[HSE06] orthorhombic Mg2Pb3Se3TeS (space group Imm2) (remark: doubtful: it includes the strain energy of another functional's geometry): ΔH_mix relative to Mg2Pb3Se3Te2 (Imm2) and Mg2Pb3Se3S2 (Imm2) = 9.393 meV/atom